First-principles data

scalar-relativistic CCSD(T) predicts that a pair of neutral Rh and Pt atoms in vacuum (lowest electronic state found, classical scattering by the repulsive part of the potential, by centre-of-mass energy) (remark: not checked against measurements) has a MTCS at 100 eV of 5.09 Å².

scalar-relativistic MP2 gives an isolated pair of neutral C and Re atoms (lowest electronic state found, classical scattering by the repulsive part of the potential, by centre-of-mass energy) (remark: not checked against measurements) a MTCS at 100 eV of 2.57 Å², a MTCS at 300 eV of 1.58 Å², a MTCS at 1000 eV of 0.793 Å² and a MTCS at 3000 eV of 0.372 Å².

scalar-relativistic MP2 gives a pair of neutral Ar and Cd atoms in vacuum (lowest electronic state found, classical scattering by the repulsive part of the potential, by centre-of-mass energy) (remark: not checked against measurements; the basis may hold a barely bound electron too tightly) a MTCS at 3000 eV of 0.658 Å².

scalar-relativistic r2SCAN predicts that a pair of neutral Co and Rh atoms in vacuum (lowest electronic state found, classical scattering by the repulsive part of the potential, by centre-of-mass energy) (remark: not checked against measurements) has a MTCS at 100 eV of 3.73 Å², a MTCS at 300 eV of 2.41 Å², a MTCS at 1000 eV of 1.37 Å² and a MTCS at 3000 eV of 0.749 Å².

scalar-relativistic r2SCAN predicts that a pair of neutral H and Se atoms in vacuum (lowest electronic state found, classical scattering by the repulsive part of the potential, by centre-of-mass energy) (remark: not checked against measurements) has a MTCS at 100 eV of 0.907 Å², a MTCS at 300 eV of 0.393 Å², a MTCS at 1000 eV of 0.138 Å² and a MTCS at 3000 eV of 0.0438 Å².

scalar-relativistic LDA predicts that a pair of neutral Be and Al atoms in vacuum (lowest electronic state found, classical scattering by the repulsive part of the potential, by centre-of-mass energy) (remark: not checked against measurements) has a MTCS at 100 eV of 1.53 Å², a MTCS at 300 eV of 0.727 Å², a MTCS at 1000 eV of 0.265 Å² and a MTCS at 3000 eV of 0.0830 Å².

scalar-relativistic PBE0 gives a pair of neutral Al and Cr atoms in vacuum (lowest electronic state found, classical scattering by the repulsive part of the potential, by centre-of-mass energy) (remark: not checked against measurements) a MTCS at 100 eV of 3.04 Å², a MTCS at 300 eV of 1.74 Å², a MTCS at 1000 eV of 0.781 Å² and a MTCS at 3000 eV of 0.353 Å².

scalar-relativistic PBE0 gives a pair of neutral P and Sb atoms in vacuum (lowest electronic state found, classical scattering by the repulsive part of the potential, by centre-of-mass energy) (remark: not checked against measurements) a MTCS at 100 eV of 4.17 Å², a MTCS at 300 eV of 2.48 Å² and a MTCS at 1000 eV of 1.29 Å².

scalar-relativistic MP2 predicts that an isolated pair of neutral Pd and I atoms (lowest electronic state found, classical scattering by the repulsive part of the potential, by centre-of-mass energy) (remark: not checked against measurements) has a MTCS at 100 eV of 5.32 Å².

scalar-relativistic CCSD(T) predicts that an isolated pair of neutral Nb and In atoms (lowest electronic state found, classical scattering by the repulsive part of the potential, by centre-of-mass energy) (remark: not checked against measurements; less sure, as one determinant describes the pair poorly) has a MTCS at 100 eV of 5.25 Å², a MTCS at 300 eV of 3.27 Å², a MTCS at 1000 eV of 1.85 Å² and a MTCS at 3000 eV of 0.996 Å².

scalar-relativistic PBE0 gives an isolated pair of neutral Sc and Cs atoms (lowest electronic state found, classical scattering by the repulsive part of the potential, by centre-of-mass energy) (remark: not checked against measurements) a MTCS at 100 eV of 5.08 Å², a MTCS at 300 eV of 3.00 Å², a MTCS at 1000 eV of 1.49 Å² and a MTCS at 3000 eV of 0.752 Å².

scalar-relativistic ωB97M-V predicts that a pair of neutral Ti and In atoms in vacuum (lowest electronic state found, classical scattering by the repulsive part of the potential, by centre-of-mass energy) (remark: not checked against measurements) has a MTCS at 100 eV of 4.49 Å², a MTCS at 300 eV of 2.67 Å², a MTCS at 1000 eV of 1.41 Å² and a MTCS at 3000 eV of 0.726 Å².

scalar-relativistic LDA predicts that a pair of neutral Be and Co atoms in vacuum (lowest electronic state found, classical scattering by the repulsive part of the potential, by centre-of-mass energy) (remark: not checked against measurements) has a MTCS at 100 eV of 1.57 Å², a MTCS at 300 eV of 0.866 Å², a MTCS at 1000 eV of 0.368 Å² and a MTCS at 3000 eV of 0.147 Å².

scalar-relativistic MP2 gives a pair of neutral Sn and Ba atoms in vacuum (lowest electronic state found, classical scattering by the repulsive part of the potential, by centre-of-mass energy) (remark: not checked against measurements) a MTCS at 100 eV of 6.13 Å², a MTCS at 300 eV of 3.81 Å², a MTCS at 1000 eV of 2.14 Å² and a MTCS at 3000 eV of 1.14 Å².

scalar-relativistic CCSD(T) predicts that an isolated pair of neutral Na and Nb atoms (lowest electronic state found, classical scattering by the repulsive part of the potential, by centre-of-mass energy) (remark: not checked against measurements; less sure, as one determinant describes the pair poorly) has a MTCS at 100 eV of 3.44 Å², a MTCS at 300 eV of 1.90 Å², a MTCS at 1000 eV of 0.948 Å² and a MTCS at 3000 eV of 0.441 Å².

scalar-relativistic MP2 gives an isolated pair of neutral Na and Ar atoms (lowest electronic state found, classical scattering by the repulsive part of the potential, by centre-of-mass energy) (remark: not checked against measurements) a MTCS at 100 eV of 2.86 Å², a MTCS at 300 eV of 1.45 Å², a MTCS at 1000 eV of 0.670 Å² and a MTCS at 3000 eV of 0.268 Å².

scalar-relativistic ωB97M-V predicts that a pair of neutral Y and Xe atoms in vacuum (lowest electronic state found, classical scattering by the repulsive part of the potential, by centre-of-mass energy) (remark: not checked against measurements) has a MTCS at 100 eV of 6.12 Å², a MTCS at 300 eV of 3.65 Å², a MTCS at 1000 eV of 1.92 Å² and a MTCS at 3000 eV of 1.02 Å².

scalar-relativistic MP2 gives an isolated pair of neutral Li and Nb atoms (lowest electronic state found, classical scattering by the repulsive part of the potential, by centre-of-mass energy) (remark: not checked against measurements) a MTCS at 100 eV of 1.98 Å², a MTCS at 300 eV of 1.02 Å², a MTCS at 1000 eV of 0.438 Å² and a MTCS at 3000 eV of 0.163 Å².

scalar-relativistic MP2 predicts that a pair of neutral P and Ag atoms in vacuum (lowest electronic state found, classical scattering by the repulsive part of the potential, by centre-of-mass energy) (remark: not checked against measurements) has a MTCS at 100 eV of 3.70 Å², a MTCS at 300 eV of 2.33 Å², a MTCS at 1000 eV of 1.21 Å² and a MTCS at 3000 eV of 0.583 Å².

scalar-relativistic r2SCAN predicts that a pair of neutral Se and Lu atoms in vacuum (lowest electronic state found, classical scattering by the repulsive part of the potential, by centre-of-mass energy) (remark: not checked against measurements) has a MTCS at 100 eV of 4.74 Å², a MTCS at 300 eV of 3.02 Å², a MTCS at 1000 eV of 1.70 Å² and a MTCS at 3000 eV of 0.950 Å².

scalar-relativistic LDA predicts that an isolated pair of neutral Tc and Pb atoms (lowest electronic state found, classical scattering by the repulsive part of the potential, by centre-of-mass energy) (remark: not checked against measurements) has a MTCS at 100 eV of 5.62 Å², a MTCS at 300 eV of 3.64 Å², a MTCS at 1000 eV of 2.10 Å² and a MTCS at 3000 eV of 1.18 Å².

scalar-relativistic r2SCAN predicts that a pair of neutral Ni and Pd atoms in vacuum (lowest electronic state found, classical scattering by the repulsive part of the potential, by centre-of-mass energy) (remark: not checked against measurements) has a MTCS at 100 eV of 3.96 Å², a MTCS at 300 eV of 2.51 Å², a MTCS at 1000 eV of 1.40 Å² and a MTCS at 3000 eV of 0.768 Å².

scalar-relativistic CCSD(T) gives an isolated pair of neutral Mo and Pd atoms (lowest electronic state found, classical scattering by the repulsive part of the potential, by centre-of-mass energy) (remark: not checked against measurements; less sure, as one determinant describes the pair poorly) a MTCS at 100 eV of 4.60 Å², a MTCS at 300 eV of 3.05 Å², a MTCS at 1000 eV of 1.79 Å² and a MTCS at 3000 eV of 0.970 Å².

scalar-relativistic PBE0 gives a pair of neutral Rh and Sb atoms in vacuum (lowest electronic state found, classical scattering by the repulsive part of the potential, by centre-of-mass energy) (remark: not checked against measurements) a MTCS at 100 eV of 5.31 Å², a MTCS at 300 eV of 3.47 Å², a MTCS at 1000 eV of 1.94 Å² and a MTCS at 3000 eV of 1.06 Å².